DFT results

compound & symmetry & case & functional & remark & result & experiment \\
\hline
lanthanum (La) & - & (0001)-cut slab, about 12 Å thick, with Sm for the outermost La & PBEsol & - & WF 2.97 eV & - \\
cubic cesium hexaiodoplatinate (Cs2PtI6) & Fm-3m & V_Cs^×, 36-atom cell & PBE & doubtful & total magnetic moment per cell 0.000 μB; maximum atom-resolved spin moment 0.000 μB & - \\
6R-lead diiodide & - & ultrathin sheet, 2 layers & r2SCAN+rVV10 & - & electron band mass 0.27 m_e & - \\
alpha-quartz silicon dioxide (0001) surface & P3121 & 5.4 Å film & MACE-MPA-0 (machine-learned potential) & - & specific surface energy 2.20 J/m^2 & SiO2 (quartz, P3121): mean surface energy = 0.78 J/m² (powder) \\
orthorhombic BaSrTiSnO6 & Pmmm & - & PBE & - & formation enthalpy -2.62 eV/atom & - \\
monoclinic lutetium niobate (LuNbO4) & P2/c & (001) surface plane, 7.8 Å film & HSE06@PBE & - & calculated smallest direct gap 5.577 eV & - \\
BaSn & Cmcm & (001) surface, 7.1 Å film & SevenNet-l3i5 (machine-learned potential) & - & specific surface energy 0.31 J/m^2 & - \\
willemite-II silicon nitride & - & V_N^×, 28-atom cell & PBEsol & - & total magnetic moment per cell 1 μB; maximum atom-resolved spin moment 0.044 μB & - \\
sphalerite (zinc(II) sulfide) & - & (110) surface plane, 9.5 Å film & r2SCAN+rVV10 & doubtful: it includes the strain energy of another functional's geometry & specific surface energy 0.69 J/m^2 & - \\
WTiS2Se2 & Cm & sheet, 1 layer & PBE+D3(BJ) & - & calculated energy band gap 0.00 eV & - \\
L11 PtCu (10-10) surface & R-3m & 6.3 Å film & AM05 & - & WF 5.17 eV & - \\
Fe3Sn & Fm-3m & (110) surface, 4.2 Å film & LDA & - & electronic density of states near the Fermi level (within about 0.2 eV) 0.927 states/eV per atom; spin polarization near the Fermi level -27.77 %; maximum atom-resolved spin moment 2.429 μB & - \\